DFT results

## tetragonal TaMoN (space group P4/nmm)
PBEsol + SOC results
plasma frequency: 5.5 eV
rms Fermi velocity √⟨v_F²⟩: 0.80 ×10⁶ m/s
electron–phonon coupling-weighted log-average phonon energy ħω_log: 22 meV
root-mean-square phonon energy ħω_2 weighted by electron–phonon coupling: 31 meV
EPC constant λ × second moment of the phonon energy ⟨ω²⟩: 370 meV²
phonon energy at which the cumulative electron-phonon coupling λ(ω) reaches half its total: 19 meV

## monoclinic Ba2Mg3F10 (space group C2/m)
DFT (r2SCAN) results
barium phonon band centre: 100 cm-1
magnesium phonon band centre: 358 cm-1
fluorine phonon band centre: 278 cm-1

## triclinic Ti3TeO8 (space group P1)
DFT (r2SCAN) results
remark: signs depend on the cell's orientation
ionic contribution to the Pockels coefficient r22: 2.52 pm/V
ionic contribution to the Pockels coefficient r42: -1.56 pm/V
ionic contribution to the Pockels coefficient r31: -1.34 pm/V
ionic contribution to the Pockels coefficient r11: -2.00 pm/V
ionic contribution to the Pockels coefficient r41: -1.77 pm/V
ionic contribution to the Pockels coefficient r51: 1.28 pm/V

## rhombohedral Ba3MoO6 (space group R-3), temp. 300 K
DFT (r2SCAN) results
κL along a in a single 100 nm grain: 1.9 W m-1 K-1
intragrain lattice thermal conductivity along b for a grain size of 100 nm: 1.9 W m-1 K-1
phonon thermal conductivity in the c direction inside one 100 nm grain: 1.7 W m-1 K-1

## trigonal Ag2GaAlO4 (space group P-3m1), holes
HSE06 + SOC results
Seebeck coefficient S at T = 300 K and doping concentration 1e+18 cm⁻³: 779 μV/K
Seebeck coefficient S at T = 300 K and doping concentration 1e+19 cm⁻³: 580 μV/K
Seebeck coefficient S at T = 300 K and doping concentration 1e+20 cm⁻³: 382 μV/K
Seebeck coefficient S at T = 300 K and doping concentration 1e+21 cm⁻³: 186 μV/K

## orthorhombic ordered W0.5Mo0.5 (space group Cmmm)
DFT (r2SCAN) results
Raman efficiency dS/dΩ of the most intense line: 0 ×10⁻⁹ per cm per sr
Raman efficiency summed over all modes: 0 ×10⁻⁹ per cm per sr

## Ca4O3F2 (space group C2/m), holes
HSE06 + SOC results
Seebeck coefficient S at T = 600 K and doping concentration 1e+18 cm⁻³: 759 μV/K
Seebeck coefficient S at T = 600 K and doping concentration 1e+19 cm⁻³: 561 μV/K
Seebeck coefficient S at T = 600 K and doping concentration 1e+20 cm⁻³: 364 μV/K
Seebeck coefficient S at T = 600 K and doping concentration 1e+21 cm⁻³: 175 μV/K

## Sr2MgZn7 (space group P-4m2)
DFT (r2SCAN) results
resistivity at 300 K with current parallel to a: 18 μΩ-cm
ρc(300 K): 28 μΩ-cm

## rhombohedral CaSnSe3 (space group R-3), temp. 600 K
r2SCAN+rVV10 results
third-order anharmonic force in classically sampled thermal configurations as a percent of the harmonic force: 28
percent of heat-carrying phonon scattering due to four-phonon processes: 10
wave-like tunneling share of κL in percent: 22

## orthorhombic LaS2, mobile electrons
HSE06 + SOC results
Seebeck coefficient S at T = 900 K and doping concentration 1e+18 cm⁻³: -516 μV/K
Seebeck coefficient S at T = 900 K and doping concentration 1e+19 cm⁻³: -320 μV/K
Seebeck coefficient S at T = 900 K and doping concentration 1e+20 cm⁻³: -141 μV/K

## triclinic Sc(NH3)Cl3 (space group P-1)
r2SCAN+rVV10 results
scandium phonon band centre: 232 cm-1
nitrogen phonon band centre: 551 cm-1
hydrogen phonon band centre: 1687 cm-1
chlorine phonon band centre: 166 cm-1

## orthorhombic CaMgAu (space group Pnma)
DFT (r2SCAN) results
calcium phonon band centre: 152 cm-1
magnesium phonon band centre: 204 cm-1
gold phonon band centre: 66 cm-1

## Rb2Be2Si2O7 (space group Pnn2), electrons
HSE06 + SOC results
Seebeck coefficient S at T = 600 K and doping concentration 1e+18 cm⁻³: -492 μV/K
Seebeck coefficient S at T = 600 K and doping concentration 1e+19 cm⁻³: -296 μV/K
Seebeck coefficient S at T = 600 K and doping concentration 1e+20 cm⁻³: -122 μV/K

## monoclinic Sr2RhSbO6 (space group P21/c)
DFT (r2SCAN) results
maximum polar LO phonon wavenumber: 698 cm-1

## hexagonal GaZr3N2 (space group P63/mmc)
DFT (r2SCAN) results
superconducting energy gap: 0.68 meV
superconducting gap spread: 38 %
London length λL: 83 nm
coherence length ξ: 63 nm
phonon-enhanced Sommerfeld coefficient: 11 mJ/(K² mol of formula units)
spin-summed density of states at the Fermi energy: 0.48 per eV per atom

## tetragonal BiOCl (space group P4/nmm)
r2SCAN+rVV10 and r2SCAN results
frequency of the strongest Raman-active phonon: 149 cm-1
area percentage of the strongest Raman peak: 52
Raman efficiency dS/dΩ of the most intense line: 790 ×10⁻⁹ per cm per sr
Raman efficiency summed over all modes: 1500 ×10⁻⁹ per cm per sr
isotropic average of the electronic dielectric tensor: 5.57